Simulation summary

* cubic MnPuF6 (Fm-3m): r²SCAN+U J_s 0.68 T
* orthorhombic Sr2Ni2In (Immm): r2SCAN meta-GGA J_s 0.016 T, spin polarization P at the Fermi energy -6 %
* KMgMnCl6 (C2/c): r²SCAN+U+rVV10 J_s 0.20 T
* monoclinic CsLaVSe4 (P2_1/m): r²SCAN+rVV10 J_s 0.052 T